First-principles data

Calculations on V2RuRh in Amm2 with DFT (r2SCAN) (remark: metallic, and in good metals electrons carry most of the heat) yield a bulk-to-shear modulus ratio of 2.56, a longitudinal acoustic velocity of 6.29 km/s, a shear wave velocity of 3.19 km/s, an average sound velocity of 3.57 km/s, a Debye characteristic temperature of 447 K and a minimum lattice thermal conductivity of 1.2 W/(m K). With DFT (r2SCAN), we obtain for Sc3Co2Si4 in C2/m a DOS(E_F) of 0.54 per eV per atom. With DFT (r2SCAN), we obtain for NaInF3 in C2/m an enthalpy of formation of -2.69 eV per atom. Calculations on TaAsO4 in Pc with DFT (r2SCAN) yield a per-atom electron population of the occupied Ta(5d) states of 2.3, a band center ε_5d − E_VBM of occupied Ta states of -4.64 eV, a per-atom electron population of the occupied As(4s) states of 1.4, a band center ε_4s − E_VBM of occupied As states of -6.75 eV, a per-atom electron population of the occupied As(4p) states of 1.6 and a band center ε_4p − E_VBM of occupied As states of -4.42 eV. Calculations on KNa3Zr2Se6 in C2/m with r2SCAN+rVV10 yield a m_h at 9° to the (001) plane normal of 0.67 m₀, a m_h* (9° from a) of 1.0 m₀ and a hole eff. mass (b direction) of 2.2 m₀. Calculations on VMnNiPt in Pmmm with DFT (r2SCAN) yield a ρλ along the worst axis of 17.1 ×10⁻¹⁶ Ω m² and a degree of spin polarization of the current of -39 %. Calculations on Cs3In2I5Br2 in I4/mmm with r2SCAN+rVV10 yield a V_zz(In) of 1.31 ×10²¹ V/m², an EFG asymmetry parameter η at the In site of 0.00, an In NQCC (absolute value) of 24.4 MHz, a highest NQR transition frequency for In of 4.06 MHz, a V_zz(Br) of 15.5 ×10²¹ V/m² and an EFG asymmetry parameter η at the Br site of 0.00. Calculations on Na2Pr4O2Cl9 in P21/m with DFT (r2SCAN) yield a bulk-to-shear modulus ratio of 2.13, a longitudinal acoustic velocity of 3.87 km/s, a shear wave velocity of 2.08 km/s, an average sound velocity of 2.32 km/s, a Debye characteristic temperature of 236 K and a minimum lattice thermal conductivity of 0.52 W/(m K). With DFT (r2SCAN), we obtain for Na2SrZrF8 in I-4 an energy separation between the two highest valence bands of 0.00 eV. Calculations on SrPd2AuGe in P4/nmm with DFT (r2SCAN) yield a Bader partial charge averaged over Sr sites of 1.45 e, a Bader partial charge averaged over Pd sites of -0.38 e, a Bader partial charge averaged over Au sites of -0.75 e and a Bader partial charge averaged over Ge sites of 0.06 e. With r2SCAN+U, we obtain for Tl2SrPuCl8 in P-1 a magnetic moment on the plutonium atom of 3.87 μB. With DFT (r2SCAN), we obtain for BaCuSi in P213 a Ba 5d partial density of states at the Fermi level per eV per Ba atom of 0.44, a Cu 3d partial density of states at the Fermi level per eV per Cu atom of 0.14 and a Si 3p partial density of states at the Fermi level per eV per Si atom of 0.64. Calculations on YPtGa3 in I4mm with DFT (r2SCAN) yield a DOS(E_F) of 0.38 per eV per atom. With r2SCAN+U shifted to the HSE06 gap, we obtain for Mn4(PO4)3 in Cc a zero-frequency electronic refractive index of 1.88, a high-frequency dielectric constant ε_∞ of 3.52, a 589 nm refractive index of 2.14, a zero-frequency electronic birefringence Δn(0) of 0.282, a birefringence value (Δn) at λ = 589 nm of 1.035 and a direct optical absorption onset E_onset at 1 μm⁻¹ of 1.87 eV. With r2SCAN+U, we obtain for Rb3Cu2F6 in I4/mmm a free-carrier plasma frequency of 1.36 eV, a r.m.s. Fermi speed of 2.65 ×10⁵ m/s, a bulk resistivity × electron mean free path of 70.9 ×10⁻¹⁶ Ω m², a smallest intraband plasma frequency of 0.00 eV, a plasma frequency along the direction where it is highest of 1.67 eV and a resistivity–mean free path product along the best axis of 47.2 ×10⁻¹⁶ Ω m². With DFT (r2SCAN), we obtain for Al4Pu4O11 in Pm an electron DOS effective mass of 6.4 m₀, an effective density of states in the conduction band at room temperature of 4.1e+20 cm^-3, a ΔE to next CB (same spin) of 0.01 eV, an energy distance to the bottom of the conduction band of opposite spin of 0.02 eV, a hole effective mass of 1.9 m₀ and a hole DOS mass m_dh of 1.8 m₀.